{"compound": "In3Al2P2Bi3", "space_group": "R3m, No. 160", "method": "MACE-MPA-0 (machine-learned potential)", "bulk modulus [GPa]": 45}